Computed values

At the r2SCAN+rVV10 level, SrUP2S8 (P42/mbc, no. 135) (evaluated at temperature T = 600 K) shows a 100 × F_cubic/F_harmonic at classical thermal displacements of 24, a four-phonon share of heat-carrying phonon scattering in per cent of 13 and a percentage of lattice thermal conductivity from wave-like tunnelling of 21. According to r2SCAN+rVV10, Mn2Ga2Se5 (P-3m1) (at 600 K) has a 100 × F_cubic/F_harmonic at classical thermal displacements of 30, a four-phonon share of heat-carrying phonon scattering in per cent of 17 and a percentage of lattice thermal conductivity from wave-like tunnelling of 13. At the r2SCAN+rVV10 level, Ba2GaGeN (P21/m) (at 300 K) shows a 100 × F_cubic/F_harmonic at classical thermal displacements of 20, a four-phonon share of heat-carrying phonon scattering in per cent of 8 and a percentage of lattice thermal conductivity from wave-like tunnelling of 4. According to r2SCAN, Y3ScO6 (Cmc21, no. 36) (evaluated at temperature T = 300 K) has a 100 × F_cubic/F_harmonic at classical thermal displacements of 15, a four-phonon share of heat-carrying phonon scattering in per cent of 7 and a percentage of lattice thermal conductivity from wave-like tunnelling of 11. According to r2SCAN+rVV10, Sr5CaTe6 (C2/m, no. 12) (evaluated at temperature T = 300 K) has a 100 × F_cubic/F_harmonic at classical thermal displacements of 20 and a four-phonon share of heat-carrying phonon scattering in per cent of 12. According to r2SCAN+rVV10, RbDyS2 (R-3m, no. 166) (evaluated at temperature T = 600 K) has a 100 × F_cubic/F_harmonic at classical thermal displacements of 28, a four-phonon share of heat-carrying phonon scattering in per cent of 18 and a percentage of lattice thermal conductivity from wave-like tunnelling of 5. At the r2SCAN level, TmBi2O4Cl (P4/mmm, no. 123) (evaluated at temperature T = 600 K) shows a 100 × F_cubic/F_harmonic at classical thermal displacements of 21, a four-phonon share of heat-carrying phonon scattering in per cent of 12 and a percentage of lattice thermal conductivity from wave-like tunnelling of 11. According to r2SCAN, Rb2GeF6 (P-3m1) (at 300 K) has a 100 × F_cubic/F_harmonic at classical thermal displacements of 18, a four-phonon share of heat-carrying phonon scattering in per cent of 32 and a percentage of lattice thermal conductivity from wave-like tunnelling of 16. According to r2SCAN+rVV10, SrSe2 (I4/mcm, no. 140) (evaluated at temperature T = 300 K) has a 100 × F_cubic/F_harmonic at classical thermal displacements of 20, a four-phonon share of heat-carrying phonon scattering in per cent of 9 and a percentage of lattice thermal conductivity from wave-like tunnelling of 5. At the r2SCAN level, Ca2ZnP2 (Cmc21, no. 36) (evaluated at temperature T = 300 K) shows a 100 × F_cubic/F_harmonic at classical thermal displacements of 18, a four-phonon share of heat-carrying phonon scattering in per cent of 6 and a percentage of lattice thermal conductivity from wave-like tunnelling of 7. According to r2SCAN+rVV10, CsP7 (Pbcm) (at 300 K) has a 100 × F_cubic/F_harmonic at classical thermal displacements of 17, a four-phonon share of heat-carrying phonon scattering in per cent of 21 and a percentage of lattice thermal conductivity from wave-like tunnelling of 10. According to r2SCAN, PdGaTeO6 (C2/c, no. 15) (evaluated at temperature T = 300 K) has a 100 × F_cubic/F_harmonic at classical thermal displacements of 14, a four-phonon share of heat-carrying phonon scattering in per cent of 3 and a percentage of lattice thermal conductivity from wave-like tunnelling of 2.